formula & symmetry & theory & bulk modulus B [GPa] \\
\hline
As$_{2}$CoZr$_{6}$ & P-62m, hexagonal & r2SCAN meta-GGA & 131 \\
Al$_{8}$C$_{7}$Ti & R-3m, rhombohedral & r2SCAN meta-GGA & 180 \\